Relaxed structures from a DFT study of interstitial N at the Si core of the basal 90° Shockley partial in SiC (P63mc)

They can include metastable forms and reference structures, such as a clean host or a free molecule. Learned potentials proposed many of the starting structures, and made any amorphous part.

The defect in the dipole's cell (C448NSi448, charge -3), relaxed in r2SCAN:
897
Lattice="19.5527 -20.1928 -1.5565 17.7566 20.1928 1.5522 0 0 12.3107" pbc="T T T"
Si 8.978 -2.383 -0.185
C 8.894 -5.506 -0.063
C 17.584 -17.971 -0.009
Si 19.373 -17.346 -0.005
C 19.46 -15.451 -0.008
Si 15.94 -14.81 -0.009
Si 21.249 -14.825 -0.01
C 15.973 -12.915 -0.01
C 21.293 -12.919 -0.012
Si 14.208 -12.289 -0.011
Si 19.519 -12.293 -0.011
Si 24.861 -12.303 -0.02
C 14.205 -10.412 -0.012
C 19.523 -10.398 -0.011
C 24.87 -10.388 -0.015
Si 12.431 -9.8 -0.013
Si 17.744 -9.773 -0.01
Si 28.436 -9.75 -0.017
Si 23.087 -9.75 -0.012
C 12.412 -7.924 -0.019
C 17.718 -7.878 -0.01
C 23.077 -7.838 -0.01
C 28.45 -7.82 -0.01
Si 8.887 -7.355 -0.035
Si 14.171 -7.289 -0.012
Si 19.488 -7.243 -0.009
Si 24.86 -7.183 -0.011
Si 30.253 -7.212 -0.01
C 14.13 -5.412 -0.009
C 19.431 -5.352 -0.008
C 24.829 -5.272 -0.007
C 30.3 -5.314 -0.009
Si 10.648 -4.888 -0.019
Si 5.416 -4.81 -0.021
Si 15.874 -4.751 -0.006
Si 21.196 -4.702 -0.009
Si 32.126 -4.705 0
Si 26.618 -4.579 0.018
C 10.656 -3.057 -0.01
C 5.499 -2.926 -0.018
C 15.772 -2.861 0
C 21.072 -2.807 -0.01
C 32.296 -2.816 0.025
Si 13.988 -2.254 0.003
Si 3.799 -2.234 0.012
Si 19.255 -2.196 -0.005
Si 24.594 -2.096 0.023
Si 30.54 -2.144 0.011
C 13.776 -0.367 0.027
C 19.034 -0.311 -0.002
C 36.026 -0.31 -0.001
C 26.49 -2.65 0.093
C 4.058 -0.345 0.073
Si 11.983 0.232 0.07
Si 5.933 0.251 0.124
Si 27.123 0.554 0.354
Si 9.401 0.211 1.201
C 8.078 -3.027 1.363
Si 25.047 0.547 1.408
C 8.957 2.099 1.414
C 20.235 -17.982 1.537
C 22.124 -15.464 1.531
C 16.808 -15.44 1.53
Si 18.588 -14.817 1.529
Si 23.925 -14.846 1.522
C 13.326 -12.894 1.53
C 18.63 -12.917 1.528
C 23.964 -12.932 1.522
Si 16.861 -12.292 1.528
Si 22.187 -12.293 1.526
C 11.55 -10.419 1.527
C 16.861 -10.405 1.528
C 22.194 -10.39 1.527
C 27.543 -10.399 1.522
Si 9.776 -9.812 1.524
Si 15.086 -9.786 1.528
Si 20.411 -9.763 1.528
Si 25.763 -9.744 1.524
C 9.767 -7.947 1.511
C 15.061 -7.901 1.526
C 20.39 -7.862 1.529
C 25.764 -7.82 1.528
Si 11.531 -7.33 1.526
Si 16.823 -7.262 1.529
Si 22.167 -7.222 1.529
Si 27.552 -7.17 1.529
C 6.263 -5.457 1.516
C 11.511 -5.468 1.529
C 16.77 -5.376 1.532
C 22.115 -5.327 1.53
C 27.56 -5.248 1.536
Si 8.035 -4.875 1.457
Si 13.244 -4.79 1.529
Si 18.523 -4.728 1.532
Si 23.889 -4.665 1.531
Si 29.401 -4.657 1.525
C 2.904 -2.873 1.544
C 13.169 -2.9 1.541
C 18.406 -2.835 1.535
C 23.746 -2.772 1.544
C 29.476 -2.767 1.51
Si 6.379 -2.353 1.527
Si 11.399 -2.309 1.526
Si 16.605 -2.217 1.541
Si 21.917 -2.17 1.538
Si 33.184 -2.184 1.549
C 21.657 -0.288 1.537
C 33.391 -0.292 1.516
Si 19.867 0.33 1.543
Si 35.178 0.332 1.533
Si 29.94 0.371 1.511
C 14.364 2.179 1.549
C 19.7 2.224 1.543
C 24.884 2.402 1.549
Si 5.179 2.802 1.544
Si 10.738 2.761 1.516
Si 16.135 2.822 1.545
Si 21.444 2.87 1.542
Si 31.855 2.875 1.543
C 5.252 4.704 1.537
C 10.684 4.664 1.53
C 16.059 4.713 1.542
C 21.382 4.756 1.546
C 31.919 4.767 1.545
Si 7.057 5.312 1.51
Si 12.463 5.318 1.538
Si 17.828 5.355 1.542
Si 28.423 5.442 1.546
C 7.087 7.237 1.526
C 12.447 7.228 1.54
C 17.797 7.251 1.543
C 23.113 7.29 1.549
C 28.425 7.312 1.543
Si 10.657 7.858 1.538
Si 16.012 7.868 1.543
Si 21.338 7.89 1.545
Si 26.651 7.91 1.548
C 10.661 9.776 1.542
C 16.01 9.762 1.544
C 21.329 9.767 1.543
C 26.645 9.773 1.539
Si 14.232 10.398 1.545
Si 19.559 10.397 1.543
Si 24.87 10.382 1.54
C 24.869 12.249 1.535
C 14.261 12.301 1.549
C 19.577 12.286 1.545
Si 16.048 12.926 1.548
Si 21.352 12.9 1.542
C 21.398 14.779 1.544
Si 27.673 -2.077 1.562
C 11.151 -0.422 1.591
C 1.354 -0.319 1.555
C 16.378 -0.332 1.558
Si 3.156 0.308 1.571
Si 14.558 0.285 1.583
C 3.354 2.196 1.553
C 30.077 2.271 1.557
Si 26.645 2.992 1.598
C 26.653 4.85 1.574
Si 23.134 5.412 1.554
C 16.114 14.817 1.552
Si 17.907 15.448 1.552
C 18.032 17.341 1.559
Si 16.287 17.99 1.559
C 28.15 -0.23 1.701
C 6.746 -0.519 1.761
C 8.278 -0.524 2.474
Si 8.813 -2.353 2.906
Si 8.886 -7.342 3.046
C 8.883 -5.482 3.02
Si 10.622 -4.832 3.049
Si 24.679 -2.111 3.04
C 30.821 -0.258 3.021
C 24.381 -0.229 3.001
Si 22.531 0.363 3.05
Si 7.934 2.727 2.97
C 7.955 4.649 3.027
C 17.575 -17.971 3.07
Si 19.368 -17.345 3.071
C 19.456 -15.45 3.07
Si 15.951 -14.795 3.069
Si 21.245 -14.825 3.068
C 15.98 -12.906 3.069
C 21.292 -12.919 3.065
Si 14.211 -12.29 3.07
Si 19.518 -12.293 3.068
Si 24.862 -12.305 3.058
C 14.207 -10.414 3.068
C 19.522 -10.398 3.068
C 24.87 -10.39 3.063
Si 12.434 -9.804 3.065
Si 17.743 -9.774 3.068
Si 23.087 -9.751 3.066
Si 28.434 -9.751 3.063
C 12.418 -7.934 3.06
C 17.718 -7.879 3.068
C 23.076 -7.839 3.067
C 28.444 -7.821 3.071
Si 14.173 -7.291 3.064
Si 19.487 -7.244 3.068
Si 24.86 -7.189 3.067
Si 30.241 -7.204 3.075
C 14.132 -5.413 3.064
C 19.431 -5.354 3.071
C 24.833 -5.279 3.066
C 30.274 -5.291 3.084
Si 5.417 -4.816 3.065
Si 15.873 -4.75 3.07
Si 21.196 -4.706 3.07
Si 32.103 -4.703 3.076
Si 26.628 -4.605 3.069
C 5.507 -2.941 3.073
C 10.579 -2.939 3.056
C 15.768 -2.858 3.077
C 21.066 -2.815 3.074
C 32.204 -2.811 3.08
C 26.58 -2.677 3.064
Si 3.797 -2.244 3.082
Si 13.979 -2.248 3.085
Si 19.252 -2.199 3.076
Si 30.425 -2.119 3.066
C 13.69 -0.367 3.139
C 3.978 -0.35 3.112
C 19.024 -0.315 3.075
C 36.018 -0.308 3.084
Si 5.764 0.248 3.148
Si 0.514 0.323 3.099
Si 17.228 0.311 3.087
Si 32.57 0.349 3.056
C 6.065 2.136 3.069
C 11.648 2.121 3.085
C 17.049 2.206 3.082
C 32.708 2.244 3.081
C 22.332 2.252 3.081
C 27.513 2.374 3.143
Si 2.487 2.831 3.096
Si 13.436 2.783 3.089
Si 18.804 2.845 3.079
Si 24.051 2.936 3.1
Si 34.486 2.861 3.079
Si 29.271 2.981 3.089
C 13.37 4.683 3.08
C 18.729 4.733 3.081
C 24.017 4.809 3.101
C 29.296 4.839 3.083
Si 9.755 5.283 3.066
Si 15.148 5.335 3.081
Si 20.488 5.376 3.083
Si 25.775 5.445 3.107
Si 31.069 5.42 3.083
C 9.764 7.213 3.075
C 15.123 7.238 3.081
C 20.459 7.265 3.083
C 25.766 7.312 3.091
Si 7.983 7.871 3.069
Si 13.334 7.859 3.082
Si 18.68 7.878 3.081
Si 23.992 7.905 3.086
Si 29.312 7.906 3.083
C 13.336 9.763 3.084
C 18.674 9.764 3.082
C 23.985 9.772 3.08
Si 11.557 10.417 3.084
Si 16.9 10.397 3.083
Si 22.213 10.392 3.081
C 11.58 12.333 3.091
C 16.927 12.293 3.086
C 22.222 12.27 3.08
Si 13.378 12.942 3.09
Si 18.706 12.917 3.085
Si 23.995 12.869 3.073
C 13.439 14.834 3.097
C 18.767 14.804 3.089
Si 20.549 15.428 3.086
Si 15.246 15.461 3.095
C 15.383 17.354 3.108
Si 18.929 17.98 3.099
Si 11.813 0.221 3.186
Si 27.868 0.557 3.423
Si 8.335 0.221 4.297
C 8.064 -3.007 4.496
Si 29.964 0.524 4.476
C 8.787 2.087 4.504
C 20.232 -17.98 4.61
Si 22.039 -17.356 4.612
C 22.123 -15.461 4.606
C 16.805 -15.443 4.609
Si 18.588 -14.817 4.609
Si 23.922 -14.848 4.598
C 13.323 -12.902 4.609
C 18.629 -12.917 4.607
C 23.964 -12.933 4.598
Si 16.861 -12.292 4.609
Si 22.187 -12.294 4.603
C 11.551 -10.42 4.604
C 16.861 -10.405 4.608
C 22.194 -10.391 4.605
C 27.541 -10.4 4.6
Si 9.776 -9.814 4.599
Si 15.086 -9.785 4.606
Si 20.412 -9.763 4.606
Si 25.762 -9.744 4.603
C 9.767 -7.949 4.584
C 15.061 -7.899 4.605
C 20.392 -7.86 4.607
C 25.761 -7.821 4.607
Si 11.53 -7.328 4.59
Si 16.822 -7.262 4.607
Si 22.17 -7.219 4.607
Si 27.546 -7.168 4.612
C 6.264 -5.463 4.598
C 11.509 -5.463 4.582
C 16.769 -5.377 4.609
C 22.124 -5.321 4.608
C 27.538 -5.237 4.623
Si 8.026 -4.867 4.556
Si 13.25 -4.801 4.604
Si 18.523 -4.728 4.609
Si 23.905 -4.661 4.606
Si 29.348 -4.603 4.61
C 2.911 -2.868 4.622
C 13.183 -2.922 4.613
C 18.402 -2.837 4.612
C 23.806 -2.759 4.597
C 29.348 -2.636 4.606
Si 11.418 -2.363 4.625
Si 6.383 -2.294 4.609
Si 16.605 -2.218 4.617
Si 21.942 -2.169 4.601
Si 33.142 -2.181 4.612
C 1.371 -0.319 4.646
C 16.389 -0.333 4.623
C 21.671 -0.29 4.579
C 33.367 -0.291 4.614
Si 14.583 0.287 4.639
Si 19.872 0.328 4.601
Si 35.166 0.332 4.622
Si 25.101 0.391 4.595
C 3.368 2.191 4.637
C 14.379 2.181 4.622
C 19.699 2.223 4.615
C 24.94 2.291 4.629
C 30.131 2.378 4.625
Si 10.669 2.689 4.597
Si 5.197 2.786 4.631
Si 16.142 2.824 4.62
Si 21.443 2.868 4.616
Si 31.886 2.92 4.622
C 10.652 4.624 4.61
C 5.259 4.693 4.616
C 16.062 4.715 4.619
C 21.381 4.755 4.62
C 26.654 4.833 4.647
C 31.938 4.797 4.622
Si 7.065 5.301 4.587
Si 12.445 5.297 4.617
Si 17.829 5.357 4.619
Si 23.13 5.42 4.626
Si 28.423 5.434 4.633
C 7.089 7.23 4.604
C 12.438 7.216 4.618
C 17.797 7.252 4.62
C 23.11 7.295 4.624
C 28.425 7.306 4.625
Si 10.654 7.857 4.615
Si 16.012 7.869 4.62
Si 21.336 7.892 4.621
Si 26.652 7.91 4.626
C 10.659 9.775 4.62
C 16.01 9.762 4.621
C 21.329 9.768 4.62
C 26.646 9.771 4.616
Si 14.232 10.4 4.622
Si 19.559 10.396 4.621
Si 24.872 10.384 4.617
C 14.262 12.303 4.627
C 19.578 12.284 4.622
C 24.871 12.254 4.612
Si 16.049 12.926 4.626
Si 21.352 12.899 4.62
C 16.115 14.816 4.631
C 21.399 14.777 4.622
Si 17.908 15.449 4.63
C 18.032 17.344 4.64
Si 16.285 17.992 4.64
Si 27.377 -2.061 4.671
C 6.594 -0.401 4.689
Si 3.184 0.303 4.669
Si 26.658 2.969 4.672
C 11.021 -0.535 4.835
C 26.875 -0.228 4.784
C 9.481 -0.552 5.512
Si 8.978 -2.383 5.971
C 17.579 -17.972 6.146
C 19.458 -15.452 6.148
Si 15.938 -14.811 6.148
Si 21.248 -14.826 6.145
C 15.973 -12.916 6.146
C 21.293 -12.919 6.144
Si 14.208 -12.29 6.147
Si 19.519 -12.293 6.145
Si 24.861 -12.304 6.137
C 14.205 -10.413 6.144
C 19.523 -10.398 6.145
C 24.869 -10.39 6.142
Si 12.431 -9.8 6.143
Si 17.744 -9.773 6.146
Si 23.087 -9.751 6.144
Si 28.434 -9.752 6.14
C 12.412 -7.925 6.137
C 17.718 -7.878 6.146
C 23.076 -7.839 6.146
C 28.444 -7.822 6.148
Si 8.887 -7.355 6.121
Si 14.171 -7.29 6.144
Si 19.488 -7.243 6.147
Si 24.859 -7.188 6.147
Si 30.241 -7.204 6.139
C 8.894 -5.506 6.093
C 14.13 -5.412 6.147
C 19.432 -5.353 6.147
C 30.271 -5.291 6.136
Si 10.648 -4.888 6.136
Si 5.417 -4.81 6.135
Si 15.873 -4.752 6.149
Si 21.198 -4.704 6.145
Si 32.095 -4.695 6.144
C 10.656 -3.057 6.146
C 5.501 -2.926 6.138
C 21.072 -2.811 6.138
C 32.183 -2.793 6.142
Si 19.255 -2.198 6.146
Si 30.384 -2.114 6.136
C 19.033 -0.313 6.149
C 24.213 -0.254 6.1
C 30.639 -0.225 6.089
Si 22.469 0.354 6.126
Si 32.496 0.359 6.133
C 11.673 2.124 6.142
C 22.325 2.252 6.149
Si 7.942 2.726 6.094
C 7.957 4.651 6.126
Si 9.756 5.288 6.144
Si 7.983 7.87 6.147
Si 19.37 -17.347 6.151
C 24.83 -5.277 6.153
Si 26.624 -4.604 6.189
C 15.771 -2.861 6.156
Si 13.988 -2.254 6.158
Si 3.802 -2.234 6.167
Si 24.639 -2.109 6.167
C 13.775 -0.367 6.182
C 4.06 -0.345 6.229
C 36.022 -0.309 6.153
Si 11.983 0.231 6.226
Si 0.505 0.324 6.17
Si 17.223 0.309 6.164
C 6.096 2.144 6.184
C 17.047 2.204 6.161
C 32.694 2.245 6.161
C 27.496 2.357 6.225
Si 13.449 2.796 6.152
Si 18.804 2.841 6.156
Si 24.048 2.938 6.151
Si 29.26 2.927 6.185
Si 34.478 2.856 6.163
C 13.375 4.69 6.155
C 18.729 4.731 6.158
C 24.016 4.809 6.156
C 29.289 4.806 6.173
Si 15.151 5.338 6.156
Si 20.489 5.375 6.158
Si 25.775 5.443 6.178
Si 31.062 5.407 6.164
C 9.764 7.215 6.152
C 15.124 7.239 6.158
C 20.459 7.264 6.159
C 25.766 7.311 6.166
Si 13.334 7.858 6.156
Si 18.68 7.878 6.159
Si 23.992 7.905 6.161
Si 29.312 7.907 6.162
C 13.335 9.762 6.158
C 18.674 9.764 6.16
C 23.985 9.772 6.157
Si 11.556 10.415 6.159
Si 16.901 10.396 6.161
Si 22.213 10.391 6.158
C 11.58 12.33 6.163
C 16.928 12.291 6.163
C 22.222 12.27 6.158
Si 13.377 12.944 6.164
Si 18.707 12.917 6.162
Si 23.996 12.866 6.153
C 13.432 14.84 6.168
C 18.769 14.804 6.165
Si 20.551 15.431 6.164
Si 15.239 15.461 6.167
C 15.354 17.357 6.171
Si 18.936 17.981 6.177
C 26.569 -2.679 6.252
Si 5.934 0.251 6.28
Si 27.151 0.538 6.516
Si 9.401 0.211 7.357
C 8.078 -3.027 7.519
Si 8.035 -4.875 7.613
Si 25.052 0.545 7.56
C 8.957 2.099 7.569
C 20.234 -17.982 7.69
C 22.124 -15.464 7.686
C 16.806 -15.443 7.686
Si 18.586 -14.819 7.685
Si 23.924 -14.847 7.678
C 13.326 -12.899 7.686
C 18.629 -12.918 7.684
C 23.964 -12.932 7.678
Si 16.86 -12.294 7.685
Si 22.187 -12.294 7.682
C 11.55 -10.42 7.683
C 16.861 -10.407 7.684
C 22.194 -10.39 7.683
C 27.543 -10.4 7.679
Si 9.776 -9.813 7.679
Si 15.086 -9.787 7.684
Si 20.411 -9.763 7.684
Si 25.763 -9.744 7.681
C 9.767 -7.948 7.667
C 15.062 -7.902 7.681
C 20.39 -7.862 7.685
C 25.763 -7.821 7.686
Si 11.531 -7.33 7.681
Si 16.823 -7.262 7.684
Si 22.166 -7.222 7.685
Si 27.551 -7.171 7.694
C 6.263 -5.457 7.671
C 11.511 -5.468 7.684
C 16.77 -5.376 7.687
C 22.114 -5.328 7.686
C 27.559 -5.251 7.71
Si 13.244 -4.79 7.685
Si 18.524 -4.728 7.686
Si 23.889 -4.666 7.688
Si 29.399 -4.658 7.697
C 2.904 -2.873 7.697
C 13.169 -2.9 7.697
C 18.406 -2.835 7.688
C 23.746 -2.774 7.678
C 29.474 -2.768 7.715
Si 6.379 -2.353 7.683
Si 11.399 -2.309 7.682
Si 16.605 -2.217 7.695
Si 21.918 -2.17 7.68
Si 33.18 -2.185 7.666
C 11.151 -0.422 7.747
C 1.353 -0.32 7.707
C 16.378 -0.332 7.712
C 21.658 -0.289 7.676
C 33.368 -0.291 7.664
Si 3.155 0.308 7.725
Si 14.558 0.284 7.738
Si 19.867 0.33 7.689
Si 35.166 0.332 7.684
Si 29.915 0.368 7.707
C 3.354 2.196 7.708
C 14.364 2.178 7.704
C 19.7 2.224 7.693
C 30.073 2.265 7.724
C 24.886 2.399 7.704
Si 5.179 2.802 7.699
Si 10.738 2.76 7.672
Si 16.135 2.822 7.699
Si 21.445 2.87 7.69
Si 31.849 2.873 7.709
C 5.252 4.704 7.693
C 10.683 4.664 7.686
C 16.058 4.713 7.697
C 21.382 4.756 7.696
C 31.918 4.765 7.703
C 26.652 4.853 7.724
Si 7.056 5.312 7.666
Si 12.463 5.317 7.694
Si 17.828 5.355 7.697
Si 23.134 5.412 7.7
Si 28.424 5.439 7.711
C 7.087 7.237 7.682
C 12.446 7.228 7.696
C 17.797 7.25 7.698
C 23.113 7.29 7.699
C 28.426 7.31 7.701
Si 10.656 7.857 7.692
Si 16.012 7.868 7.698
Si 21.338 7.89 7.698
Si 26.652 7.909 7.703
C 10.659 9.774 7.696
C 16.01 9.761 7.699
C 21.33 9.767 7.697
C 26.646 9.772 7.694
Si 14.232 10.397 7.698
Si 19.559 10.396 7.699
Si 24.87 10.382 7.695
C 24.87 12.249 7.69
C 14.262 12.299 7.698
C 19.579 12.285 7.7
Si 16.049 12.925 7.7
Si 21.353 12.9 7.698
C 16.115 14.815 7.701
C 21.4 14.779 7.699
Si 17.907 15.448 7.703
C 18.032 17.341 7.706
Si 16.287 17.991 7.702
Si 27.669 -2.076 7.802
Si 26.644 2.998 7.755
C 6.747 -0.52 7.917
C 28.133 -0.232 7.871
C 8.278 -0.524 8.63
Si 8.813 -2.353 9.062
C 24.341 -0.217 9.146
Si 7.934 2.727 9.126
C 17.578 -17.972 9.225
Si 19.369 -17.346 9.226
C 19.456 -15.451 9.225
Si 15.944 -14.804 9.225
Si 21.245 -14.826 9.224
C 15.978 -12.912 9.224
C 21.291 -12.919 9.221
Si 14.21 -12.293 9.225
Si 19.518 -12.293 9.223
Si 24.863 -12.304 9.214
C 14.207 -10.415 9.223
C 19.522 -10.398 9.223
C 24.871 -10.389 9.22
Si 12.434 -9.805 9.22
Si 17.743 -9.774 9.223
Si 23.087 -9.751 9.222
Si 28.436 -9.75 9.22
C 12.418 -7.934 9.215
C 17.718 -7.88 9.223
C 23.076 -7.839 9.224
C 28.45 -7.82 9.229
Si 8.886 -7.343 9.201
Si 14.173 -7.29 9.219
Si 19.487 -7.244 9.224
Si 24.86 -7.186 9.225
Si 30.253 -7.213 9.224
C 8.883 -5.482 9.176
C 14.133 -5.413 9.22
C 19.43 -5.354 9.226
C 24.829 -5.278 9.227
C 30.302 -5.316 9.228
Si 5.416 -4.816 9.221
Si 10.622 -4.832 9.205
Si 15.873 -4.75 9.226
Si 21.194 -4.704 9.225
Si 32.133 -4.716 9.219
Si 26.617 -4.583 9.24
C 5.505 -2.941 9.229
C 10.579 -2.939 9.212
C 15.769 -2.857 9.233
C 21.066 -2.812 9.223
C 32.319 -2.839 9.194
C 26.493 -2.658 9.226
Si 3.795 -2.244 9.237
Si 13.98 -2.248 9.24
Si 19.253 -2.197 9.227
Si 30.578 -2.166 9.189
Si 24.632 -2.102 9.185
C 19.025 -0.313 9.225
C 30.819 -0.3 9.181
C 36.015 -0.308 9.232
Si 0.512 0.322 9.25
Si 17.229 0.311 9.239
Si 32.551 0.345 9.223
Si 22.51 0.368 9.193
C 6.065 2.136 9.224
C 11.648 2.121 9.241
C 17.05 2.206 9.236
C 32.705 2.238 9.239
C 22.321 2.258 9.231
Si 13.437 2.783 9.245
Si 18.804 2.845 9.232
Si 34.48 2.857 9.238
Si 24.036 2.952 9.246
C 7.955 4.649 9.183
C 13.37 4.683 9.235
C 18.73 4.733 9.234
C 24.012 4.819 9.248
C 29.295 4.822 9.246
Si 9.755 5.283 9.221
Si 15.149 5.335 9.237
Si 20.489 5.377 9.235
Si 31.065 5.411 9.244
C 9.764 7.213 9.23
C 15.123 7.237 9.237
C 20.46 7.265 9.237
C 25.765 7.313 9.246
Si 7.983 7.87 9.225
Si 13.334 7.859 9.237
Si 18.681 7.878 9.236
Si 23.991 7.905 9.24
Si 29.312 7.905 9.24
C 13.336 9.763 9.238
C 18.674 9.764 9.237
C 23.984 9.771 9.235
Si 11.557 10.417 9.234
Si 16.9 10.397 9.238
Si 22.213 10.392 9.236
C 11.58 12.333 9.234
C 16.926 12.293 9.239
C 22.222 12.27 9.236
Si 13.378 12.941 9.234
Si 18.706 12.918 9.239
Si 23.995 12.868 9.229
C 13.439 14.832 9.229
C 18.767 14.804 9.241
Si 20.549 15.428 9.24
Si 15.245 15.461 9.237
C 15.382 17.356 9.228
Si 18.928 17.98 9.249
C 3.977 -0.35 9.267
C 13.691 -0.367 9.295
Si 5.764 0.248 9.303
Si 11.814 0.221 9.341
C 27.49 2.392 9.292
Si 2.486 2.83 9.251
Si 29.268 2.949 9.276
Si 25.773 5.446 9.26
Si 27.816 0.574 9.579
Si 8.335 0.221 10.452
C 9.768 -7.95 10.74
Si 11.53 -7.328 10.745
C 11.509 -5.463 10.738
Si 8.026 -4.867 10.711
C 8.063 -3.007 10.651
C 21.66 -0.284 10.734
Si 29.833 0.317 10.657
Si 25.001 0.462 10.747
C 8.787 2.087 10.659
Si 7.065 5.301 10.743
C 20.234 -17.98 10.765
Si 22.039 -17.357 10.767
C 22.124 -15.461 10.761
C 16.807 -15.444 10.764
Si 18.588 -14.817 10.764
Si 23.922 -14.848 10.754
C 13.322 -12.904 10.764
C 18.629 -12.917 10.763
C 23.964 -12.932 10.753
Si 16.86 -12.293 10.763
Si 22.187 -12.294 10.758
C 11.551 -10.42 10.759
C 16.861 -10.406 10.762
C 22.194 -10.39 10.76
C 27.542 -10.4 10.755
Si 9.776 -9.814 10.754
Si 15.086 -9.785 10.761
Si 20.411 -9.762 10.761
Si 25.766 -9.74 10.758
C 15.061 -7.899 10.76
C 20.391 -7.86 10.763
C 25.769 -7.812 10.763
Si 16.822 -7.262 10.762
Si 22.169 -7.218 10.762
Si 27.557 -7.152 10.767
C 6.264 -5.463 10.753
C 16.769 -5.376 10.764
C 22.118 -5.321 10.763
C 27.561 -5.201 10.779
Si 13.25 -4.801 10.759
Si 18.523 -4.727 10.765
Si 23.896 -4.656 10.761
Si 29.416 -4.623 10.765
C 2.906 -2.867 10.778
C 13.184 -2.921 10.768
C 18.405 -2.835 10.767
C 23.78 -2.752 10.754
C 29.758 -2.742 10.751
Si 11.418 -2.363 10.781
Si 6.382 -2.294 10.764
Si 16.607 -2.217 10.772
Si 21.928 -2.164 10.757
Si 33.186 -2.191 10.766
Si 27.13 -1.878 10.828
N 28.784 -1.637 10.763
C 6.593 -0.401 10.844
C 1.368 -0.319 10.799
C 16.392 -0.332 10.778
C 33.381 -0.297 10.766
Si 3.182 0.303 10.823
Si 14.584 0.287 10.794
Si 19.865 0.33 10.756
Si 35.17 0.33 10.775
C 3.368 2.191 10.791
C 14.38 2.181 10.778
C 19.694 2.224 10.771
C 24.896 2.339 10.783
C 30.121 2.293 10.791
Si 10.67 2.689 10.752
Si 5.197 2.786 10.787
Si 16.143 2.824 10.776
Si 21.437 2.871 10.77
Si 31.858 2.886 10.782
Si 26.638 2.973 10.823
C 10.652 4.624 10.766
C 5.259 4.693 10.772
C 16.063 4.715 10.774
C 21.379 4.758 10.775
C 26.647 4.838 10.804
C 31.933 4.778 10.778
Si 12.446 5.297 10.772
Si 17.831 5.357 10.774
Si 23.128 5.424 10.781
Si 28.421 5.429 10.788
C 7.089 7.23 10.76
C 12.439 7.217 10.773
C 17.798 7.252 10.775
C 23.109 7.298 10.779
C 28.424 7.305 10.78
Si 10.655 7.858 10.77
Si 16.013 7.869 10.775
Si 21.336 7.893 10.776
Si 26.652 7.908 10.782
C 10.661 9.775 10.773
C 16.01 9.762 10.776
C 21.328 9.769 10.775
C 26.645 9.771 10.772
Si 14.232 10.401 10.775
Si 19.558 10.397 10.776
Si 24.871 10.383 10.773
C 14.261 12.304 10.776
C 19.576 12.285 10.778
C 24.871 12.253 10.767
Si 16.048 12.927 10.778
Si 21.351 12.899 10.776
C 16.114 14.818 10.779
C 21.397 14.777 10.777
Si 17.906 15.45 10.781
C 18.03 17.344 10.787
Si 16.283 17.991 10.782
C 26.709 -0.096 10.927
C 11.022 -0.534 10.99
C 9.481 -0.552 11.667
Si 7.942 2.726 12.249
C 30.713 -0.256 12.266
C 24.177 -0.237 12.267
Si 0.507 0.324 12.326
Si 17.224 0.31 12.321
Si 22.445 0.362 12.293
Si 32.517 0.355 12.29
C 6.096 2.144 12.34
C 11.673 2.124 12.297
C 17.047 2.204 12.317
C 32.705 2.24 12.317
C 22.312 2.258 12.309
Si 13.449 2.796 12.307
Si 18.804 2.842 12.314
Si 29.263 2.911 12.316
Si 34.481 2.855 12.317
Si 24.03 2.956 12.313
C 7.957 4.651 12.281
C 13.376 4.69 12.311
C 18.729 4.731 12.314
C 24.009 4.821 12.318
C 29.286 4.8 12.323
Si 9.756 5.288 12.299
Si 15.152 5.338 12.312
Si 20.489 5.376 12.315
Si 25.773 5.443 12.336
Si 31.059 5.402 12.314
C 9.765 7.216 12.307
C 15.125 7.239 12.313
C 20.46 7.265 12.316
C 25.765 7.312 12.323
Si 7.984 7.871 12.302
Si 13.335 7.858 12.311
Si 18.68 7.878 12.315
Si 23.991 7.904 12.319
Si 29.312 7.906 12.315
C 13.338 9.761 12.313
C 18.673 9.765 12.315
C 23.984 9.771 12.313
Si 11.559 10.413 12.314
Si 16.9 10.398 12.316
Si 22.212 10.391 12.314
C 11.586 12.324 12.318
C 16.925 12.294 12.318
C 22.221 12.27 12.313
Si 13.381 12.94 12.32
Si 18.705 12.918 12.317
Si 23.995 12.866 12.308
C 13.446 14.833 12.324
C 18.766 14.806 12.32
Si 20.549 15.431 12.319
Si 15.249 15.46 12.322
C 15.386 17.353 12.327
Si 18.93 17.981 12.332
C 27.486 2.365 12.38
